First-principles data

| Compound | Case | Functional | Remark | Result |
|---|---|---|---|---|
| crystalline ZrAlC$_{2}$/a-HfO$_{2}$ interface, with 7 interfacial O atoms per nm² | - | DFT (r2SCAN) | a learned potential made the glass; this method failed its lab check | Φ$_{m}$,eff 4.480 eV |
| Im-3m Nb(110) on I4/mcm CuAl2(110) | - | r2SCAN+rVV10 | - | work of interfacial separation 3.57 J/m²; d$_{min}$ (film–substrate) 2.67 angstrom; interfacial contact potential 0.25 eV |
| a-Ca$_{0.7}$Si$_{0.3}$O$_{0.95}$N$_{0.24}$ on a GaN substrate | - | r2SCAN with hybrid band edges | a learned potential made the glass | valence band offset (barrier for holes) 0.144 eV |
| V$_{3}$Ge/CdTe (001) | - | DFT (r2SCAN) | - | interface energy E$_{int}$ 0.99 J/m² |
| As replacing Ge or Si at the interface of SiO$_{2}$ grown on Si$_{0.75}$Ge$_{0.25}$(001) | 1.66×10¹⁴ cm⁻² | DFT (r2SCAN) | a nearly equal site gives another shift; an idealized interface; this method failed its lab check | interface segregation energy with respect to a bulk-like site in Si$_{0.75}$Ge$_{0.25}$ 0.09 eV |
| cubic SrCl$_{2}$ (111) on monoclinic LuTaO$_{4}$ (010) | - | r2SCAN+rVV10 with HSE06 band edges | - | ΔE$_{v}$ (SrCl$_{2}$ relative to LuTaO$_{4}$) 0.64 eV; ΔE$_{c}$ (SrCl$_{2}$ relative to LuTaO$_{4}$) 1.58 eV |
| α-BaCu$_{2}$S$_{2}$ (001) on tetragonal BaTe$_{3}$ (101) | - | r2SCAN+rVV10 with HSE06 band edges | - | ΔE$_{v}$ (BaCu$_{2}$S$_{2}$ relative to BaTe$_{3}$) 0.46 eV; ΔE$_{c}$ (BaCu$_{2}$S$_{2}$ relative to BaTe$_{3}$) 1.11 eV |
| monoclinic V$_{2}$O$_{5}$ (001) on hexagonal CdS (10-10) | - | r2SCAN+rVV10 with HSE06 band edges | - | ΔE$_{v}$ (V$_{2}$O$_{5}$ relative to CdS) -2.12 eV; ΔE$_{c}$ (V$_{2}$O$_{5}$ relative to CdS) -1.47 eV |
| Ir$_{2}$Si/H-terminated diamond (001) | - | r2SCAN with HSE06 band edges | this method failed its lab check | Schottky barrier height for electrons 4.88 eV; Schottky barrier height for holes 0.41 eV |
| Cmcm BaPdS2(110) on P63/mmc GaS(0001) | - | r2SCAN+rVV10 with HSE06 band edges | - | ΔE$_{v}$ (BaPdS$_{2}$ relative to GaS) 1.27 eV; ΔE$_{c}$ (BaPdS$_{2}$ relative to GaS) 0.20 eV |
| hexagonal Ti$_{2}$AlC (0001)/α-Ga (100) | - | r2SCAN+rVV10 | - | work of interfacial separation 3.58 J/m²; d$_{min}$ (film–substrate) 2.63 angstrom; interfacial contact potential 0.27 eV |
| ZrAg/3C-SiC (001) | - | r2SCAN with HSE06 band edges | this method failed its lab check | Schottky barrier height for electrons 0.48 eV; Schottky barrier height for holes 1.74 eV |
| Cd (0001) deposited on V-terminated cubic perovskite-type SrVO$_{3}$ (001) | - | r2SCAN+rVV10 | - | work of separation (WoS) 0.76 J/m²; effective work of adhesion min(W$_{sep}$, 2γ_metal) 0.76 J/m²; film–substrate separation 2.61 angstrom |
| cubic MgPd (110)/antifluorite Ir$_{2}$P (110) | - | r2SCAN+rVV10 | - | work of interfacial separation 3.08 J/m²; d$_{min}$ (film–substrate) 2.45 angstrom; interfacial contact potential -1.04 eV |
| CaAu$_{5}$/SiGe (001) | - | r2SCAN with HSE06 band edges | this method failed its lab check | Schottky barrier height for electrons 0.51 eV; Schottky barrier height for holes 0.52 eV |
| In$_{0.1875}$Al$_{0.8125}$P/AlAs heterostructure, pseudomorphic on In$_{0.375}$Al$_{0.625}$P(001) | - | HSE06 with spin–orbit coupling | - | ΔE$_{c}$ (AlAs relative to In$_{0.1875}$Al$_{0.8125}$P) 0.198 eV; ΔE$_{v}$ (In$_{0.1875}$Al$_{0.8125}$P relative to AlAs) -0.364 eV; theoretical energy gap of In$_{0.1875}$Al$_{0.8125}$P 2.094 eV; theoretical energy gap of AlAs 1.927 eV |